DFT results

At the DFT (r2SCAN) level, an In atom (bonded to 5 O; 3.90 Å from the defect) at an O vacancy holding two H (charge +2; as one H on metal and a hydroxyl; the missing O was bonded to 2 In and 2 Zn; nearest metals In at 2.0 Å, Zn at 2.2 Å, In at 2.4 Å, Zn at 2.7 Å and Zn at 3.1 Å) in a-InGaZnO (In:Ga:Zn = 3:1:1) (remark: such values missed their lab check, which had only other elements; a learned potential made the glass) shows a ¹¹⁵In quadrupolar coupling constant C_Q of 295 MHz and a quadrupole asymmetry parameter η of 0.53.
At the LAK on r2SCAN geometries level, an In atom (bonded to 5 O; 3.43 Å from the defect) at interstitial H (charge +1; as a hydroxyl; nearest metals Ga at 2.5 Å, Ga at 2.5 Å, In at 2.7 Å, In at 2.7 Å and In at 3.0 Å) in amorphous InGaZnO4 (cooled at 3 K/ps) (remark: such values missed their lab check, which had only other elements; a learned potential made the glass) shows a ¹¹⁵In quadrupolar coupling constant C_Q of 305 MHz.
At the HSE06 on r2SCAN geometries level, an In atom (neighbours O at 2.04, 2.07, 2.12, 2.17 and 2.18 Å; nearest metal Zn at 2.98 Å; 2.54 Å from the defect) at interstitial H (charge +1; as a hydroxyl; nearest metals Ga at 2.5 Å, In at 2.5 Å, In at 2.5 Å, Zn at 2.7 Å and In at 3.3 Å) in a-InGaZnO (In:Ga:Zn = 4:1:1) (remark: such values missed their lab check, which had only other elements; a learned potential made the glass) shows a ¹¹⁵In quadrupolar coupling constant C_Q of -83 MHz and a quadrupole asymmetry parameter η of 0.65.
According to DFT (r2SCAN), an In atom (bonded to 6 O; 3.88 Å from the defect) at an O vacancy holding one H (charge -1; as H on metal; the missing O was bonded to 3 In and 1 Zn; nearest metals Zn at 1.8 Å, In at 2.2 Å, In at 2.7 Å, In at 2.8 Å and In at 3.4 Å) in a-InGaZnO (In:Ga:Zn = 2:1:1) (remark: such values missed their lab check, which had only other elements; a learned potential made the glass; it may ionize in a larger cell; metals trap two of the electrons, and in HSE06 such forms are almost never as stable as charge +1) has a ¹¹⁵In quadrupolar coupling constant C_Q of -238 MHz and a quadrupole asymmetry parameter η of 0.51.